Q: What does classical Monte Carlo in a field (on HSE06's couplings and r2SCAN+U's moments) give for NiTaO4 (I41md)?
A: The volumetric ΔS_max magnitude (0–5 T) is 11 mJ/(cm³ K) and the maximum magnetic entropy change for a field change of 5 T is 1.4 J/(kg K).

Q: What does r2SCAN give for NaYbSiO4 (Pnma)?
A: The calculated band-gap energy is 0.8 eV.

Task: estimate the r2SCAN+rVV10 result for GeSb2Se5 (C2/m).
Answer: mean atomic volume 28 Å3/atom

Task: estimate the r2SCAN+U+rVV10 result for TiSbCO5 (C2/m).
Answer: heat of formation -2.0 eV atom⁻¹

Q: What does r2SCAN+U give for Mo2O5 (Pmmn)?
A: The density ρ is 4.69 g/cc.

Task: estimate the r2SCAN result for AgSc(TeO3)2 (P-3m1).
Answer: mean atomic volume 18 Å3/atom

Task: estimate the r2SCAN+rVV10 result for SnS3 (P2_1/m).
Answer: mean atomic volume 31 Å3/atom

Task: estimate the r2SCAN result for CaGeO3 (C2/c).
Answer: net magnetic moment μ 0.0 μB per atom